Relaxed structures from a DFT study of interstitial H at the 30° Shockley partial in C (Fd-3m)

They can include metastable forms and reference structures, such as a clean host or a free molecule. Learned potentials proposed many of the starting structures, and made any amorphous part.

The defect in the perfect supercell (C576H, charge +1), relaxed in r2SCAN:
577
Lattice="13.0796 -12.3316 0 13.0796 12.3316 0 0 0 10.0687" pbc="T T T"
C 13.081 -10.789 0.001
C 14.532 -10.277 0.001
C 10.172 -8.734 0
C 14.528 -8.737 0.001
C 11.624 -8.221 0
C 15.979 -8.226 0.001
C 7.266 -6.68 0
C 11.622 -6.68 0
C 15.972 -6.686 0.002
C 8.718 -6.166 0
C 13.073 -6.167 0.001
C 17.419 -6.176 0.006
C 8.718 -4.624 0
C 13.071 -4.625 0.001
C 17.394 -4.634 0.013
C 5.814 -4.111 0
C 10.17 -4.11 0
C 14.521 -4.111 0.002
C 18.842 -4.122 0.019
C 5.814 -2.569 0
C 10.171 -2.569 0
C 14.526 -2.57 0.001
C 23.275 -2.558 0.006
C 2.911 -2.055 0
C 7.267 -2.055 0
C 11.623 -2.055 0
C 15.98 -2.056 0.001
C 20.358 -2.058 0.003
C 2.909 -0.514 0
C 7.267 -0.513 0
C 11.625 -0.513 0
C 15.984 -0.515 0
C 20.349 -0.513 -0.001
C 24.715 -0.509 0.001
C 0.006 0.002 0.001
C 4.361 -0.001 0
C 8.719 0.001 0
C 13.078 0 0
C 17.438 -0.002 0
C 21.805 0.004 0.001
C 4.359 1.54 0
C 8.72 1.542 0
C 13.079 1.541 0
C 17.439 1.54 0
C 21.801 1.543 0.001
C 5.812 2.054 0
C 10.173 2.056 0
C 14.533 2.055 0
C 18.893 2.054 0
C 23.254 2.057 0.001
C 5.809 3.595 0.001
C 10.175 3.597 0
C 14.534 3.596 0
C 18.893 3.595 0
C 7.265 4.11 -0.001
C 11.629 4.11 0
C 15.987 4.109 0
C 20.346 4.11 0
C 7.263 5.653 0.004
C 11.632 5.652 0.001
C 15.989 5.651 0
C 13.085 6.165 0.001
C 17.441 6.165 0
C 8.752 7.709 0.016
C 13.09 7.707 0.002
C 17.442 7.707 0
C 10.21 8.228 0.009
C 14.54 8.221 0.001
C 14.539 9.763 0.001
C 11.643 10.282 0.003
C 12.353 -10.276 1.259
C 12.351 -8.735 1.259
C 16.709 -8.737 1.259
C 9.445 -8.221 1.259
C 13.802 -8.223 1.259
C 9.444 -6.68 1.259
C 13.799 -6.681 1.26
C 18.158 -6.684 1.261
C 6.54 -6.167 1.259
C 10.896 -6.166 1.259
C 15.249 -6.168 1.261
C 6.54 -4.625 1.258
C 10.895 -4.624 1.259
C 15.244 -4.626 1.263
C 19.613 -4.632 1.258
C 7.992 -4.111 1.258
C 12.347 -4.111 1.259
C 16.692 -4.112 1.267
C 21.072 -4.105 1.257
C 3.637 -2.569 1.259
C 7.993 -2.569 1.258
C 12.349 -2.569 1.259
C 16.707 -2.571 1.259
C 21.078 -2.567 1.261
C 5.088 -2.055 1.259
C 9.445 -2.055 1.259
C 13.802 -2.055 1.259
C 18.165 -2.058 1.258
C 22.535 -2.052 1.261
C 0.731 -0.513 1.26
C 5.088 -0.514 1.259
C 9.446 -0.513 1.259
C 13.804 -0.514 1.259
C 18.166 -0.516 1.257
C 22.531 -0.511 1.26
C 2.183 0 1.259
C 6.54 0 1.259
C 10.899 0.001 1.259
C 15.258 -0.001 1.259
C 19.621 -0.002 1.259
C 23.984 0.002 1.26
C 2.18 1.541 1.259
C 6.54 1.541 1.259
C 10.899 1.542 1.259
C 15.259 1.541 1.258
C 19.62 1.54 1.258
C 23.981 1.543 1.259
C 3.632 2.054 1.259
C 7.993 2.056 1.258
C 12.353 2.055 1.259
C 16.713 2.054 1.258
C 21.073 2.055 1.259
C 7.993 3.598 1.259
C 12.354 3.596 1.259
C 16.714 3.595 1.258
C 21.072 3.596 1.259
C 5.083 4.108 1.26
C 9.447 4.111 1.258
C 13.808 4.11 1.259
C 18.167 4.109 1.258
C 9.448 5.653 1.26
C 13.81 5.651 1.259
C 18.167 5.651 1.258
C 6.535 6.162 1.261
C 10.905 6.166 1.259
C 15.263 6.165 1.259
C 10.915 7.708 1.265
C 15.265 7.707 1.259
C 12.365 8.223 1.262
C 16.716 8.22 1.259
C 12.363 9.765 1.261
C 13.814 10.277 1.26
C 13.08 -10.79 2.518
C 14.533 -10.277 2.518
C 10.172 -8.735 2.517
C 14.53 -8.736 2.518
C 11.624 -8.221 2.517
C 15.983 -8.223 2.518
C 7.266 -6.68 2.517
C 11.622 -6.68 2.518
C 15.98 -6.682 2.518
C 8.718 -6.166 2.517
C 13.074 -6.167 2.518
C 17.433 -6.168 2.519
C 8.718 -4.624 2.517
C 13.072 -4.625 2.518
C 17.432 -4.627 2.518
C 5.814 -4.111 2.517
C 10.169 -4.11 2.517
C 14.523 -4.111 2.519
C 18.888 -4.112 2.518
C 5.814 -2.569 2.517
C 10.171 -2.569 2.517
C 14.528 -2.569 2.517
C 18.893 -2.571 2.517
C 23.258 -2.568 2.519
C 2.911 -2.055 2.518
C 7.267 -2.055 2.517
C 11.623 -2.055 2.517
C 15.983 -2.055 2.518
C 20.347 -2.055 2.518
C 2.909 -0.514 2.518
C 7.267 -0.513 2.517
C 11.625 -0.513 2.517
C 15.985 -0.515 2.517
C 20.348 -0.514 2.518
C 24.71 -0.513 2.518
C 0.003 0.001 2.518
C 4.361 0 2.517
C 8.719 0.001 2.517
C 13.078 0 2.517
C 17.439 -0.002 2.517
C 21.801 0.001 2.518
C 4.36 1.541 2.517
C 8.72 1.542 2.517
C 13.079 1.541 2.517
C 17.44 1.54 2.517
C 21.8 1.542 2.518
C 5.813 2.054 2.517
C 10.173 2.056 2.517
C 14.533 2.054 2.517
C 18.893 2.053 2.517
C 23.253 2.056 2.518
C 5.811 3.596 2.518
C 10.174 3.598 2.517
C 14.534 3.596 2.517
C 18.893 3.595 2.517
C 7.265 4.11 2.518
C 11.628 4.11 2.517
C 15.988 4.109 2.517
C 20.346 4.11 2.517
C 7.265 5.651 2.518
C 11.629 5.652 2.518
C 15.989 5.651 2.517
C 8.719 6.166 2.517
C 13.084 6.165 2.518
C 17.441 6.165 2.517
C 8.721 7.707 2.517
C 13.087 7.707 2.519
C 17.442 7.706 2.517
C 10.178 8.223 2.518
C 14.539 8.221 2.518
C 14.539 9.763 2.518
C 11.633 10.278 2.518
C 12.353 -10.276 3.776
C 12.351 -8.735 3.776
C 16.71 -8.736 3.776
C 9.445 -8.221 3.776
C 13.803 -8.222 3.776
C 9.444 -6.68 3.776
C 13.801 -6.681 3.776
C 18.162 -6.682 3.776
C 6.54 -6.167 3.776
C 10.896 -6.166 3.776
C 15.253 -6.167 3.776
C 6.54 -4.625 3.776
C 10.895 -4.624 3.776
C 15.252 -4.626 3.775
C 19.618 -4.627 3.776
C 7.992 -4.111 3.776
C 12.346 -4.111 3.775
C 16.706 -4.112 3.775
C 21.072 -4.11 3.777
C 3.637 -2.569 3.776
C 7.992 -2.569 3.776
C 12.349 -2.569 3.776
C 16.71 -2.57 3.776
C 21.075 -2.569 3.776
C 5.089 -2.055 3.776
C 9.445 -2.055 3.776
C 13.802 -2.055 3.775
C 18.164 -2.057 3.776
C 22.529 -2.054 3.776
C 0.73 -0.513 3.776
C 5.088 -0.514 3.776
C 9.445 -0.513 3.776
C 13.804 -0.514 3.776
C 18.166 -0.515 3.776
C 22.529 -0.513 3.776
C 2.182 0 3.776
C 6.54 0 3.776
C 10.898 0.001 3.776
C 15.258 0 3.776
C 19.62 -0.001 3.776
C 23.982 0.001 3.776
C 2.18 1.541 3.776
C 6.54 1.541 3.776
C 10.899 1.542 3.776
C 15.259 1.541 3.776
C 19.62 1.54 3.776
C 23.98 1.542 3.776
C 3.633 2.054 3.776
C 7.993 2.056 3.776
C 12.353 2.055 3.776
C 16.713 2.053 3.776
C 21.073 2.055 3.776
C 7.993 3.597 3.776
C 12.354 3.596 3.776
C 16.714 3.595 3.776
C 21.072 3.596 3.776
C 5.084 4.109 3.776
C 9.446 4.111 3.776
C 13.808 4.11 3.776
C 18.167 4.109 3.776
C 9.448 5.653 3.776
C 13.81 5.651 3.776
C 18.167 5.651 3.776
C 6.537 6.165 3.776
C 10.902 6.166 3.776
C 15.263 6.165 3.776
C 10.903 7.707 3.776
C 15.265 7.707 3.776
C 12.358 8.222 3.776
C 16.717 8.22 3.776
C 12.359 9.763 3.776
C 13.811 10.277 3.776
C 13.08 -10.79 5.034
C 14.533 -10.277 5.034
C 10.172 -8.735 5.034
C 14.53 -8.736 5.034
C 11.624 -8.222 5.034
C 15.982 -8.223 5.034
C 7.266 -6.68 5.034
C 11.622 -6.68 5.034
C 15.979 -6.682 5.033
C 8.718 -6.166 5.034
C 13.073 -6.167 5.033
C 17.433 -6.168 5.033
C 8.718 -4.624 5.034
C 13.071 -4.625 5.033
C 17.431 -4.627 5.032
C 5.814 -4.111 5.034
C 10.169 -4.11 5.034
C 14.522 -4.111 5.031
C 18.888 -4.112 5.034
C 5.815 -2.569 5.034
C 10.171 -2.569 5.034
C 14.528 -2.569 5.033
C 18.892 -2.571 5.035
C 23.259 -2.568 5.033
C 2.911 -2.055 5.034
C 7.267 -2.055 5.034
C 11.623 -2.055 5.034
C 15.982 -2.055 5.033
C 20.347 -2.055 5.034
C 2.909 -0.514 5.034
C 7.267 -0.513 5.034
C 11.625 -0.513 5.034
C 15.984 -0.514 5.034
C 20.348 -0.514 5.035
C 24.71 -0.513 5.034
C 0.003 0.001 5.034
C 4.361 0 5.034
C 8.719 0.001 5.035
C 13.078 0 5.034
C 17.439 -0.002 5.034
C 21.801 0.001 5.034
C 4.36 1.541 5.034
C 8.72 1.542 5.035
C 13.079 1.541 5.034
C 17.44 1.54 5.035
C 21.8 1.542 5.034
C 5.813 2.055 5.034
C 10.173 2.056 5.035
C 14.533 2.054 5.034
C 18.893 2.053 5.034
C 23.253 2.056 5.034
C 5.811 3.596 5.034
C 10.174 3.598 5.034
C 14.534 3.596 5.034
C 18.893 3.595 5.035
C 7.265 4.11 5.035
C 11.628 4.11 5.034
C 15.988 4.109 5.034
C 20.346 4.11 5.034
C 7.265 5.651 5.034
C 11.63 5.651 5.033
C 15.989 5.651 5.034
C 8.72 6.166 5.035
C 13.084 6.165 5.034
C 17.441 6.165 5.034
C 8.721 7.707 5.036
C 13.088 7.707 5.032
C 17.442 7.706 5.034
C 10.178 8.223 5.034
C 14.54 8.221 5.033
C 14.539 9.763 5.033
C 11.633 10.278 5.033
C 12.353 -10.276 6.292
C 12.35 -8.735 6.292
C 16.709 -8.737 6.292
C 9.445 -8.221 6.293
C 13.802 -8.223 6.292
C 9.444 -6.68 6.293
C 13.798 -6.682 6.291
C 18.157 -6.684 6.291
C 6.54 -6.167 6.293
C 10.896 -6.166 6.293
C 15.248 -6.169 6.29
C 6.54 -4.625 6.293
C 10.895 -4.624 6.292
C 15.242 -4.626 6.287
C 19.61 -4.633 6.297
C 7.992 -4.111 6.293
C 12.347 -4.111 6.292
C 16.687 -4.113 6.282
C 21.075 -4.105 6.299
C 3.637 -2.569 6.293
C 7.993 -2.569 6.293
C 12.349 -2.569 6.292
C 16.705 -2.57 6.292
C 21.079 -2.567 6.292
C 5.088 -2.055 6.293
C 9.445 -2.055 6.293
C 13.802 -2.055 6.292
C 18.163 -2.058 6.292
C 22.535 -2.051 6.291
C 0.731 -0.513 6.292
C 5.088 -0.514 6.293
C 9.446 -0.513 6.293
C 13.804 -0.514 6.293
C 18.166 -0.516 6.294
C 22.531 -0.511 6.292
C 2.183 0 6.292
C 6.54 0 6.293
C 10.899 0.001 6.293
C 15.258 -0.001 6.293
C 19.62 -0.002 6.293
C 23.984 0.002 6.292
C 2.18 1.541 6.292
C 6.54 1.542 6.293
C 10.9 1.542 6.293
C 15.259 1.541 6.293
C 19.62 1.54 6.293
C 23.981 1.543 6.292
C 3.632 2.054 6.292
C 7.993 2.056 6.293
C 12.353 2.055 6.293
C 16.713 2.054 6.293
C 21.073 2.055 6.293
C 7.993 3.598 6.293
C 12.355 3.596 6.293
C 16.714 3.595 6.293
C 21.072 3.596 6.293
C 5.082 4.108 6.292
C 9.447 4.111 6.294
C 13.808 4.11 6.293
C 18.167 4.109 6.293
C 9.45 5.653 6.292
C 13.81 5.651 6.292
C 18.167 5.651 6.293
C 6.535 6.162 6.292
C 10.906 6.166 6.292
C 15.263 6.165 6.293
C 10.92 7.708 6.285
C 15.265 7.707 6.292
C 12.367 8.223 6.289
C 16.716 8.22 6.293
C 12.364 9.765 6.29
C 13.814 10.278 6.291
C 15.97 -6.687 7.549
C 17.417 -6.177 7.546
C 17.384 -4.635 7.537
C 14.52 -4.111 7.55
C 18.818 -4.127 7.528
C 23.277 -2.558 7.546
C 20.358 -2.058 7.55
C 7.264 5.656 7.548
C 8.772 7.711 7.537
C 13.09 7.707 7.55
C 10.218 8.228 7.54
C 11.643 10.283 7.548
C 13.081 -10.789 7.551
C 14.532 -10.277 7.551
C 10.172 -8.734 7.551
C 14.528 -8.738 7.551
C 11.624 -8.221 7.551
C 15.978 -8.226 7.55
C 7.266 -6.68 7.551
C 11.622 -6.68 7.551
C 8.718 -6.166 7.551
C 13.073 -6.167 7.551
C 8.718 -4.624 7.551
C 13.071 -4.625 7.551
C 5.814 -4.111 7.551
C 10.17 -4.11 7.551
C 5.814 -2.569 7.551
C 10.171 -2.569 7.551
C 14.526 -2.57 7.551
C 18.883 -2.574 7.557
C 2.911 -2.055 7.551
C 7.267 -2.055 7.551
C 11.623 -2.055 7.551
C 15.979 -2.056 7.551
C 2.909 -0.514 7.551
C 7.267 -0.513 7.551
C 11.625 -0.513 7.551
C 15.984 -0.514 7.551
C 20.349 -0.513 7.553
C 24.715 -0.508 7.55
C 0.006 0.003 7.551
C 4.361 0 7.551
C 8.719 0.001 7.552
C 13.078 0 7.551
C 17.438 -0.002 7.551
C 21.805 0.003 7.551
C 4.359 1.541 7.551
C 8.72 1.542 7.552
C 13.079 1.541 7.551
C 17.439 1.54 7.552
C 21.8 1.543 7.551
C 5.813 2.054 7.551
C 10.173 2.056 7.552
C 14.533 2.055 7.551
C 18.893 2.054 7.552
C 23.254 2.057 7.551
C 5.81 3.595 7.551
C 10.175 3.597 7.551
C 14.534 3.596 7.551
C 18.893 3.595 7.552
C 7.266 4.111 7.553
C 11.629 4.11 7.551
C 15.987 4.109 7.551
C 20.346 4.11 7.551
C 11.632 5.651 7.551
C 15.989 5.651 7.551
C 8.727 6.167 7.556
C 13.086 6.165 7.551
C 17.441 6.165 7.551
C 17.442 7.707 7.551
C 14.54 8.221 7.551
C 14.539 9.763 7.551
H 20.218 -4.005 8.6
C 12.355 -10.274 8.81
C 12.351 -8.734 8.81
C 16.704 -8.742 8.81
C 9.445 -8.221 8.81
C 13.802 -8.222 8.81
C 9.444 -6.68 8.81
C 13.798 -6.681 8.81
C 18.134 -6.701 8.81
C 6.54 -6.167 8.81
C 10.896 -6.166 8.81
C 15.248 -6.169 8.81
C 19.37 -4.721 8.819
C 6.54 -4.625 8.81
C 10.895 -4.624 8.81
C 15.24 -4.627 8.81
C 7.992 -4.111 8.81
C 12.347 -4.111 8.81
C 16.684 -4.113 8.81
C 21.328 -4.033 8.813
C 3.637 -2.569 8.81
C 7.993 -2.569 8.81
C 12.349 -2.569 8.81
C 16.702 -2.571 8.81
C 21.136 -2.52 8.813
C 5.088 -2.055 8.81
C 9.445 -2.055 8.81
C 13.801 -2.055 8.81
C 18.159 -2.057 8.81
C 22.573 -2.022 8.81
C 0.731 -0.513 8.81
C 5.088 -0.514 8.81
C 9.446 -0.513 8.81
C 13.804 -0.514 8.81
C 18.165 -0.515 8.81
C 22.544 -0.495 8.81
C 2.183 0 8.81
C 6.54 0 8.81
C 10.899 0.001 8.81
C 15.258 -0.001 8.81
C 19.62 -0.002 8.81
C 23.992 0.011 8.81
C 2.179 1.54 8.81
C 6.54 1.542 8.81
C 10.9 1.542 8.81
C 15.259 1.541 8.81
C 19.62 1.54 8.81
C 23.984 1.547 8.81
C 3.631 2.052 8.81
C 7.993 2.056 8.81
C 12.353 2.055 8.81
C 16.713 2.054 8.81
C 21.073 2.055 8.81
C 7.993 3.598 8.81
C 12.355 3.596 8.81
C 16.714 3.595 8.81
C 21.072 3.596 8.81
C 5.076 4.099 8.81
C 9.448 4.11 8.81
C 13.808 4.11 8.81
C 18.167 4.109 8.81
C 9.453 5.651 8.811
C 13.81 5.651 8.81
C 18.167 5.651 8.81
C 6.517 6.139 8.81
C 10.909 6.166 8.81
C 15.263 6.165 8.81
C 10.923 7.708 8.81
C 15.265 7.707 8.81
C 12.369 8.223 8.81
C 16.716 8.22 8.81
C 12.364 9.765 8.81
C 13.814 10.278 8.81
C 18.89 -2.575 10.061
C 8.724 6.165 10.065
